Computed values

Within r²SCAN+rVV10, monoclinic Bi4O6S4 [Cm] is found to have a density ρ of 6.70 g/cc, an E_hull (compound itself excluded from the hull) of 70 meV atom⁻¹ and a cohesive energy per atom of 3.92 eV per atom.
orthorhombic Al3FeZnCu2Te8 [Cmm2] was studied in r²SCAN+rVV10, where its mean atomic volume equals 28.3 Å³/atom.
Experiment gives ZrO2 (P21/c) a density of 5850 kg/m³ (monoclinic baddeleyite, 298 K). monoclinic ZrO2 was studied in r²SCAN+U, where its density ρ equals 5.78 g/cc.
When Ta2N (hexagonal close-packed, P63/mmc) is measured, the formation enthalpy is -0.925 eV/atom (298 K). trigonal tantalum nitride Ta2N [P-3m1] was studied in DFT (r2SCAN), where its formation energy per atom equals -0.91 eV per atom.